DFT results

Task: estimate the DFT-HSE06 result for yttrium orthoaluminate perovskite.
Answer: E_form -3.48 eV per atom
When it is measured, the formation enthalpy is -1813.4 kJ/mol (perovskite, 298 K).

Task: estimate the DFT (LDA) result for ordered Ta₁.₅Nb₁.₅Mo (space group R3̄m) (remark: doubtful: it includes the strain energy of another functional's geometry).
Answer: E_form -0.03 eV per atom

Task: estimate the DFT-HSE06 result for BaSb₂Ga₂O₇ (space group R32).
Answer: E_form -1.95 eV per atom

Task: estimate the DFT-r2SCAN result for ordered Sn₀.₅SiGe₁.₅C (space group Pmm2).
Answer: E_form 0.58 eV per atom

Q: What does DFT-r2SCAN give for Fe₂HfF₈ (space group I4̄2m)?
A: The E_form is -3.13 eV per atom.

Q: What does MACE-MPA-0 (machine-learned potential) give for TaMo₂Si₆ (space group C2/m)?
A: The E_form is -0.46 eV per atom.

Task: estimate the r2SCAN+rVV10 result for Nb₂Fe (space group I4/mmm) (remark: doubtful: it includes the strain energy of another functional's geometry).
Answer: E_form 0.07 eV per atom

Q: What does OFR2 give for In2BiSe4 (space group Imma) (remark: doubtful: it includes the strain energy of another functional's geometry)?
A: The E_form is -0.47 eV per atom.

Task: estimate the AM05 result for Ba₅V₅O₁₄ (space group P3̄m1) (remark: doubtful: it includes the strain energy of another functional's geometry).
Answer: E_form -2.80 eV per atom

Task: estimate the DFT-r2SCAN result for Ba2MgSn2 (space group C2/m).
Answer: E_form -0.71 eV per atom

Task: estimate the PET-OMAD-S (machine-learned potential) result for ReAl12 (space group Im-3).
Answer: E_form -0.11 eV per atom

Task: estimate the DFT-HSE06 result for Co3Ir3Cu2Al6 (space group Pm) (remark: doubtful: it includes the strain energy of another functional's geometry).
Answer: E_form -0.24 eV per atom

Task: estimate the DFT-r2SCAN result for Y8CuAu5Zn2 (space group I4/mmm).
Answer: E_form -0.72 eV per atom

Task: estimate the r2SCAN+rVV10 result for Na₂H₆PtO₆ (space group P3̄) (remark: doubtful: it includes the strain energy of another functional's geometry).
Answer: E_form -1.24 eV per atom

Q: What does DFT-PBEsol give for Cu4Ag4Al (space group Cm)?
A: The E_form is 0.02 eV per atom.

Q: What does DFT-PBEsol give for TiVWCo9 (space group R3m)?
A: The E_form is -0.22 eV per atom.

Task: estimate the DFT-HSE06 result for ZrTa5Mo6 (space group Immm) (remark: doubtful: it includes the strain energy of another functional's geometry).
Answer: E_form -0.13 eV per atom

Q: What does r2SCAN+SOC give for half-Heusler ZrIrAs (space group F4̄3m) (remark: doubtful: it includes the strain energy of another functional's geometry)?
A: The E_form is -1.06 eV per atom.

Q: What does MACE-MPA-0 (machine-learned potential) give for Bi₂PbSnO₆ (space group R3)?
A: The E_form is -1.42 eV per atom.

Q: What does PET-OMat-S (machine-learned potential) give for BaCaMg2P2H2 (space group Imma)?
A: The E_form is -0.77 eV per atom.

Q: What does PET-OMAD-S (machine-learned potential) give for Hf₃Cu₄Si₄ (space group Immm)?
A: The E_form is -0.58 eV per atom.

Q: What does DFT-HSE06 give for ordered Sr₀.₂₅Ca₀.₇₅Se (space group Imma)?
A: The E_form is -2.21 eV per atom.

Task: estimate the PET-OMAD-S (machine-learned potential) result for Hf₃Zr₂N₄ (space group C2/m).
Answer: E_form -1.80 eV per atom

Task: estimate the PET-OMat-S (machine-learned potential) result for Ni₉PbGe₂ (space group P3̄m1).
Answer: E_form -0.11 eV per atom